{"compound": "Al(N(CH3)2)2(ad) + RhCl(CO)2(ad) → Al(N(CH3)2)2Cl(ad) + Rh(CO)2(ad) on RhAl(110) (Al/Rh-terminated)", "method": "harmonic transition-state theory on r2SCAN+rVV10//rev-vdW-DF2", "remark": "the same calculation in rev-vdW-DF2 missed its lab check on barriers", "log10 of the forward rate constant in site⁻¹ s⁻¹ at 200 °C and unit coverages": 12.7, "log10 of the forward rate constant in site⁻¹ s⁻¹ at 300 °C and unit coverages": 12.8, "log10 of the forward rate constant in site⁻¹ s⁻¹ at 400 °C and unit coverages": 12.9, "300 °C reverse rate constant per site at unit coverages, log10(k/s⁻¹)": 5.2}
{"compound": "MoO(NH2)Cl2(a) + H(a) → MoO(NH2)Cl(a) + HCl(a) step on a β-Mo2N(001) slab with both Mo and N in the terminating layer", "method": "harmonic transition-state theory on r2SCAN+rVV10//rev-vdW-DF2", "remark": "the same calculation in rev-vdW-DF2 missed its lab check on barriers; the program warned about an electronic state; only an estimate, as no saddle converged", "log10 of the forward rate constant in site⁻¹ s⁻¹ at 200 °C and unit coverages": -15.4, "log10 of the forward rate constant in site⁻¹ s⁻¹ at 300 °C and unit coverages": -10.1, "log10 of the forward rate constant in site⁻¹ s⁻¹ at 400 °C and unit coverages": -6.4, "300 °C reverse rate constant per site at unit coverages, log10(k/s⁻¹)": 8.6}